CoGa5Y (No. 123) / PBEsol+DMFT / maximum PM-phase persistent d-shell moment 0.058 μB / largest instantaneous d-shell magnetic moment 1.368 μB / mass enhancement factor 1.105
LiLu2AuO2Te2 (P-4m2) / GGA-PBEsol / cell volume per atom 18.6 Å³ per atom
Sr3Cu2AgAs3 (R32) / r2SCAN meta-GGA / density of electronic states g(E) within roughly 0.4 eV on either side of the Fermi level 0.181 states/eV per atom / highest Gamma-point phonon wavenumber of the calculated cell 219.1 cm⁻¹ / SrCuAs–SrAgAs mixing energy (P-6m2 endmembers as reference) 0.196 meV atom⁻¹
BaOSnSr2 (No. 123) / MACE-MPA-0 (machine-learned potential) / K0 44 GPa
AgCa4 (No. 87) / DFT-LDA / density of electronic states g(E) within roughly 0.2 eV on either side of the Fermi level 1.038 states/eV per atom / Voigt–Reuss–Hill shear modulus 7.34 GPa / VRH-averaged elastic modulus E 19.98 GPa / elastic stiffness coefficient c11 31.51 GPa / elastic stiffness coefficient c12 22.80 GPa / elastic stiffness coefficient c13 14.52 GPa
RbMoF6 (R-3) / r2SCAN meta-GGA / cell volume per atom 16.0 Å³ per atom
CaPtRuSi2 (No. 119) / GGA-PBEsol / electrical resistivity at 300 K 12.3 μΩ·cm
RbCdIrBr4Cl2 (C2), +2.4% biaxial strain in the (100) plane / ωB97X / theoretical Eg (direct) 8.389 eV
F3H2P (No. 63), at 0.5 GPa / r2SCAN+D3(BJ) (remark: doubtful: it relaxed to a cell whose proportions differ from the given one's by over 8%) / cell volume per atom 10.8 Å³ per atom
Ba2P (No. 225) / PET-OMat-S (machine-learned potential) / Voigt–Reuss–Hill shear modulus 13.73 GPa / VRH-averaged elastic modulus E 35.49 GPa / elastic stiffness coefficient c11 65.27 GPa / elastic stiffness coefficient c12 10.07 GPa / elastic stiffness coefficient c44 8.26 GPa / VRH Poisson's ratio 0.292
H6RuSr2 (No. 225) / DFT-LDA / direction-averaged optical dielectric constant 4.601 / directionally averaged long-wavelength refractive index 2.145 / Δn (ne − no) 0.000
CuGaMo4 (No. 97) / r2SCAN meta-GGA / electrical resistivity at 300 K 79.6 μΩ·cm